DFT results

crystal	symmetry	theory	remark	thermoelectric power of the undoped crystal at 300 K with density-of-states scattering [μV/K]	thermoelectric power of the undoped crystal at 600 K with density-of-states scattering [μV/K]	thermoelectric power of the undoped crystal at 900 K with density-of-states scattering [μV/K]
cubic Hg3MgSe4	P-43m	r²SCAN+SOC	The undoped crystal's own electrons and holes change the coefficient by 10 μV/K or more up to 10¹⁸ per cm³ at 300 K, up to 10¹⁹ at 600 K and up to 10²⁰ at 900 K, and the second set's often at heavier doping and lower temperature too. Those values, of which some even have their sign reversed, hang on the gap, and on giving electrons and holes the same relaxation time. r2SCAN usually makes a gap too narrow. HSE06 gives these bands a gap of 0.65 eV	-307	-138	-93
monoclinic PdSe4Sn	C2/m	r²SCAN+SOC	The undoped crystal's own electrons and holes change the coefficient by 10 μV/K or more up to 10¹⁹ per cm³ at 300 K, up to 10¹⁹ at 600 K and up to 10²⁰ at 900 K, and the second set's often at heavier doping and lower temperature too. Those values, of which some even have their sign reversed, hang on the gap, and on giving electrons and holes the same relaxation time. r2SCAN usually makes a gap too narrow. HSE06 gives these bands a gap of 0.32 eV	192	128	101